Computed values

one adsorbed H atom on an Fe(100) substrate; RPBE; distance to the nearest Fe atom (at its lowest site) 1.72 Å; height above the clean surface's outermost atom (at its lowest site) 1.23 Å; Bader charge (at its lowest site) -0.41 e; magnitude of its Hirshfeld spin moment (at its lowest site) 0.00 μB